Simulation summary

| Formula | Space group | Case | Method | Remark | Result |
|---|---|---|---|---|---|
| InMg2LiSb4 (011) | Pc | - | r²SCAN | - | γ_surf 0.47 J m⁻² |
| Ruddlesden-Popper rubidium tetrachlorocadmate | - | - | HSE06 | - | computed energy band gap 4.57 eV |
| Zn2AuAg | I-4m2 | - | r²SCAN | - | bulk modulus K 121 GPa |
| TiHfPb2O6 | R3m | - | HSE06 | with spin-orbit coupling | decomposition energy (negative if stable) 50 meV per atom |
| Hf2ON2 | P1 | - | HSE06 | - | atomic volume 12.7 Å3/atom |
| GaCu2BS4 (110) | I-4 | - | r²SCAN | - | γ_surf 0.48 J m⁻² |
| Bi8Zr3Ti5O28 | P1 | - | HSE06 | - | E_f -2.33 eV atom⁻¹ |
| PtMgLi | Cmcm | - | PBEsol | - | bulk modulus K 83 GPa |
| OF9P | P1 | - | r²SCAN+rVV10 | - | atomic volume 14.2 Å3/atom |
| Bi2Ir3S2 (0001) | R-3m | - | r²SCAN | - | workfunction 4.20 eV |
| Rh5Si3 | Pbam | - | r²SCAN | - | current spin polarization P (majority minus minority) 0.00 %; minimum plasma energy ħω_p over all directions 2.18 eV; maximum plasma frequency over all directions 3.06 eV; bulk resistivity times mean free path, ρ0λ 19.1 10⁻¹⁶ Ω m²; ρ × λ (best axis) 16.4 10⁻¹⁶ Ω m²; ρ0λ along the worst transport axis 28.5 10⁻¹⁶ Ω m² |
| cesium auride | Fm-3m | temperature: 300 | Boltzmann equation in r²SCAN+rVV10 | - | mean relative spectral width of the phonon modes at 300 K from Boltzmann transport theory at the r²SCAN level 6.80 % |
| tungsten diboride | R-3m | start: r²SCAN | G₀W₀@r²SCAN | - | G0W0 electron lifetime at 2 eV 10.5 fs; G0W0 electron inelastic scattering length at 2 eV 7.9 nm; inelastic lifetime τ of 2 eV holes in the G0W0 approximation 19.4 fs; hole IMFP at 2 eV (G0W0) 9.2 nm; G0W0 electron inelastic scattering length at 5 eV 1.5 nm |
| Sr3SbO | Pm-3m | - | r²SCAN+rVV10 | - | atomic volume 26.2 Å3/atom |
| Ga20Au11K (001) | P4/mmm | alternative termination | r²SCAN+rVV10 | - | γ_surf 0.81 J m⁻² |
| TiCo3O8 | P21/c | - | r²SCANh | - | computed energy band gap 0.00 eV |
| Mg2N | R-3m | - | optB86b-vdW | - | E_f -0.60 eV atom⁻¹ |
| PdMgS2 | C2/m | - | LDA | - | bulk modulus K 89 GPa |
| Zn5Cu9 | R-3m | - | r²SCAN | - | density 8.74 g/cm3; decomposition energy (negative if stable) 49 meV per atom; atomisation energy per atom 3.07 eV atom⁻¹; Fermi-level density of states 0.26 per eV per atom |
| Ga2ZnGeN4 | I-42m | - | r²SCAN | - | E_f -0.49 eV atom⁻¹ |
| tantalum oxytribromide | P42/mnm | - | r²SCAN | - | E_f -1.66 eV atom⁻¹ |
| VCu2NaO4 | Pmn21 | - | r²SCAN+U | - | atomic volume 12.5 Å3/atom |
| Cu2CaO2 | I41/amd | - | r²SCAN+U | - | density 5.11 g/cm3; decomposition energy (negative if stable) 34 meV per atom |
| manganese silicon nitride | Pca21 | - | HSE06 | - | computed direct gap Eg^dir 3.98 eV |